DFT results

We ran r2SCAN on monoclinic KCuHfTeSe$_2$ (#12) and found that its modulus of rigidity (G) is 20 GPa and its Young's modulus is 51 GPa.

We ran RPA on RPBE's orbitals, for r²SCAN's lowest face on tetragonal TaGaAl$_2$ (#119) and found that its surface energy in the random phase approximation is 1.79 J m-2.

We ran RPBE on the (001) surface of LiV4Zn3 (C2/m) (slab: large) and found that its RPBE-calculated oxygen adsorption energy ΔE_O* is -0.28 eV.

We ran r²SCAN+U+rVV10 on tetragonal TiNbV$_2$O$_9$Cl (#85) and found that its formation energy from the elements is -2.57 eV per atom.

We ran r²SCAN+rVV10 on orthorhombic MgAl$_2$Te$_4$ (#33) and found that its modulus of rigidity (G) is 16 GPa and its Young's modulus is 40 GPa.

When rhombohedral NaZr$_2$O$_2$ (#166) is calculated with r2SCAN, the computed E$_{gap}$ is 0.00 eV.

We ran r2SCAN on orthorhombic Pt$_2$GeSb (#59) and found that its net magnetization is 0.00 μB/atom.

When hexagonal LaBeGe (#194) is calculated with r2SCAN, the formation energy from the elements is -0.69 eV per atom.

We ran r2SCAN on hexagonal Mg$_2$InN (#194) and found that its bulk modulus B$_0$ is 66 GPa.

We ran r²SCAN+rVV10 on a (110)-oriented monoclinic ordered Rb$_{0.5}$KNa$_{0.5}$Mg$_3$SnO$_6$ surface (#12) (remark: a learned potential puts a cut that couldn't be used 0.76 J/m² lower) and found that its semilocal electron affinity χ = E$_{vac}$ − E$_C$ is 0.90 eV and its ionisation energy I at the semilocal level is 4.57 eV.

When the (01-19) surface of K3Na3Bi7Te14 (P3m1) is calculated with r²SCAN+rVV10, the surface energy per unit area is 0.32 J m-2.

We ran r2SCAN on tetragonal Mg$_5$RhPd$_5$Bi (#129) and found that its V/N is 16.4 Å³/atom.